Simulation summary

- fluorite-type PtSn₂: DFT-r2SCAN elastic constant C44 25.70 GPa, Poisson's ratio ν_H in the Hill approximation 0.376, longitudinal sound speed in the polycrystalline material 3.709 km/s, v_t (polycrystal) 1.651 km/s, Debye temperature (elastic) 196.1 K